rev-vdW-DF2 predicts that hexagonal gallium(III) nitride [No. 194] has a C11 of 335.4 GPa, a C12 of 213.4 GPa, a C13 of 0.29 GPa, a C33 of 18.24 GPa and a C44 of -2.40 GPa.
r2SCAN+rVV10 gives Al [Im-3m] (remark: doubtful: the cell is unstable against strain in DFT) a C11 of 58.84 GPa, a C12 of 97.47 GPa and a C44 of 57.66 GPa.
PET-OMat-S (machine-learned potential) gives trigonal Zr2InSe3 [No. 164] a C11 of 79.89 GPa, a C12 of 22.66 GPa, a C13 of 23.49 GPa, a C33 of 29.00 GPa and a C44 of -0.40 GPa.
rev-vdW-DF2 gives ZnSnO2 [P4mm] a C11 of 92.05 GPa, a C12 of 84.84 GPa, a C13 of 7.89 GPa, a C33 of 17.26 GPa and a C44 of -4.75 GPa.
MACE-MPA-0 (machine-learned potential) predicts that cubic Pt4Mn3Al [No. 229] (keeping the Ni4Mn3Al lattice) has a C11 of 344.0 GPa, a C12 of 402.1 GPa and a C44 of 222.3 GPa.
RPBE predicts that cubic Ni2AgSn [No. 216] (remark: doubtful: the cell is unstable against strain in DFT) has a C11 of 112.4 GPa, a C12 of 126.8 GPa and a C44 of 63.76 GPa.
MACE-MPA-0 (machine-learned potential) predicts that tetragonal LaNbSe4 [No. 115] (remark: doubtful) has a C11 of 79.27 GPa, a C12 of 61.93 GPa, a C13 of 51.66 GPa, a C33 of 137.7 GPa and a C44 of 6.35 GPa.
MACE-MPA-0 (machine-learned potential) predicts that Ni3AgCuIn [P3m1] has a C11 of 220.4 GPa, a C12 of 105.2 GPa, a C13 of 73.95 GPa, a C33 of 242.7 GPa and a C44 of 22.84 GPa.
PET-OMat-S (machine-learned potential) gives cubic LiCdAuSn [No. 216] a C11 of 46.45 GPa, a C12 of 53.99 GPa and a C44 of 16.11 GPa.
PET-OMat-S (machine-learned potential) predicts that LaNi2ZnSi [I4mm] has a C11 of 155.9 GPa, a C12 of 54.03 GPa, a C13 of 84.53 GPa, a C33 of 119.6 GPa and a C44 of -17.40 GPa.
MACE-MPA-0 (machine-learned potential) gives TiAu [Pm-3m] (on the lattice of TiZn) a C11 of 210.0 GPa, a C12 of 223.2 GPa and a C44 of 119.2 GPa.
PBE+D3(BJ) gives rhombohedral ordered Ba0.5Ca0.5O [No. 166] (remark: doubtful: the cell is unstable against strain in DFT) a C11 of 61.27 GPa, a C12 of 23.15 GPa, a C13 of 26.42 GPa, a C33 of 152.5 GPa and a C44 of -42.33 GPa.